{"formula": "1T-TiS₂", "case": "V_S⁰, 27-atom cell, Ti-rich", "xc": "SevenNet-0 (machine-learned potential)", "remark": "doubtful: it includes the strain energy of another functional's geometry", "defect formation enthalpy ΔHf [eV]": -0.68}
{"formula": "SnSi4C5", "sg": "R3m", "case": "neutral Si vacancy (site 2 of 4), 40-atom cell, from the pure elements", "xc": "DFT-PBEsol", "defect formation enthalpy ΔHf [eV]": 7.14}
{"formula": "TiAl₂", "sg": "Cmcm", "case": "V_Ti⁰, 36-atom cell, Ti-rich", "xc": "PET-OMat-S (machine-learned potential)", "defect formation enthalpy ΔHf [eV]": 2.32}
{"formula": "9R-ZnS", "case": "Oᵢ⁰, 24-atom cell, S-rich", "xc": "DFT (LDA)", "defect formation enthalpy ΔHf [eV]": 0.04}
{"formula": "ordered W₀.₇₅Mo₀.₂₅Si₂", "sg": "Immm", "case": "V_Si⁰ (site 3 of 3), 36-atom cell, from the pure elements", "xc": "DFT-PBE", "defect formation enthalpy ΔHf [eV]": 2.52}
{"formula": "ilmenite-type MnNiO₃", "case": "V_Mn⁰, 40-atom cell, from the pure elements", "xc": "RPBE", "remark": "doubtful: it includes the strain energy of another functional's geometry", "defect formation enthalpy ΔHf [eV]": 5.58}
{"formula": "α-CsHF₂", "case": "V_Cs⁰, 32-atom cell, from the pure elements", "xc": "DFT-PBEsol", "defect formation enthalpy ΔHf [eV]": 6.57}
{"formula": "GaAl₅P₂Sb₄", "sg": "Cm", "case": "V_Sb⁰ (site 2 of 4), 36-atom cell, from the pure elements", "xc": "PET-OMat-S+D3(BJ) (machine-learned potential)", "defect formation enthalpy ΔHf [eV]": 2.47}
{"formula": "Nb₆AsP₅", "sg": "C2", "case": "As_P⁰ (site 2 of 3), 36-atom cell, from the pure elements", "xc": "DFT (r2SCAN)", "remark": "doubtful: it includes the strain energy of another functional's geometry", "defect formation enthalpy ΔHf [eV]": 0.64}
{"formula": "trigonal Se", "case": "Hᵢ⁰, 27-atom cell, from the pure elements", "xc": "PBE+D3(BJ)", "remark": "doubtful: it relaxed to a cell whose proportions differ from the given one's by over 8%", "defect formation enthalpy ΔHf [eV]": 1.04}
{"formula": "Cd2SeTe", "sg": "P-4m2", "case": "neutral Te-on-Se antisite, 32-atom cell, from the pure elements", "xc": "PET-OMAD-S+D3(BJ) (machine-learned potential)", "defect formation enthalpy ΔHf [eV]": 0.40}
{"formula": "MgZnO2", "sg": "P3m1", "case": "neutral Zn vacancy (site 1 of 3), 48-atom cell, from the pure elements", "xc": "SevenNet-l3i5 (machine-learned potential)", "defect formation enthalpy ΔHf [eV]": 4.02}
{"formula": "In₂GaAlO₆", "sg": "P1", "case": "V_In⁰ (6-fold site), 30-atom cell, from the pure elements", "xc": "SevenNet-l3i5+D3(BJ) (machine-learned potential)", "defect formation enthalpy ΔHf [eV]": 6.90}
{"formula": "GeBi₂Te₄", "sg": "R-3m", "case": "V_Bi⁰, 28-atom cell, from the pure elements", "xc": "SevenNet-0 (machine-learned potential)", "remark": "doubtful: it includes the strain energy of another functional's geometry", "defect formation enthalpy ΔHf [eV]": 1.53}
{"formula": "BiInAsSb", "sg": "R3m", "case": "neutral Bi-on-As antisite, 28-atom cell, from the pure elements", "xc": "MACE-MPA-0 (machine-learned potential)", "defect formation enthalpy ΔHf [eV]": 0.03}
{"formula": "TaPt3SSe7", "sg": "P3m1", "case": "neutral Pt vacancy (site 2 of 3), 36-atom cell, from the pure elements", "xc": "PET-OMAD-S (machine-learned potential)", "remark": "doubtful: it includes the strain energy of another functional's geometry", "defect formation enthalpy ΔHf [eV]": 3.34}